Computed values

HSE06+D3 gives Bi4Se3S3 [R3m] (remark: without spin-orbit coupling) a calculated electronic band gap of 0.70 eV.

HSE predicts that orthorhombic KLaSi(CN2)4 [P2_12_12, #18] has a calculated electronic band gap of 5.29 eV.

r²SCAN predicts that perovskite KZnF3 [Pm-3m] has a calculated electronic band gap of 4.64 eV.

r²SCAN predicts that LuHfN2 [R-3m] has a calculated electronic band gap of 0.00 eV.